First-principles data

Br4Cl2PtTl2 in No. 12 by r2SCAN+rVV10 → E_f -0.81 eV atom⁻¹
CsPdPu2S4 in Cmcm by r2SCAN → E_f -1.70 eV atom⁻¹
In12La3Zr in No. 123 by r2SCAN → E_f -0.52 eV atom⁻¹
CePdSb2 in No. 129 by r2SCAN → E_f -0.94 eV atom⁻¹